Computed values

formula & case & method & shortest Mn-Si distance from the solute [Å] & shortest Mn-Mo distance from the solute [Å] & Bader charge of the Mn solute [e] & Hirshfeld magnetic moment of the Mn solute [μB] & Voronoi volume of the Mn solute [Å³] \\
\hline
Si-site Mn at the symmetric tilt grain boundary with (103) boundary plane and [010] tilt axis in C11b MoSi2 & most stable solute configuration, Γ = 1/0.99 atoms/nm² & r2SCAN & 2.57 & 2.64 & 0.52 & 3.42 & 13.7 \\